DFT results

(112)-oriented Mn3Co4Ge surface [I4/mmm] by r²SCAN -> surface energy σ 2.17 J/m^2
OsW2Te4 [P-1] by r²SCAN -> atomic volume 26.0 Å³ per atom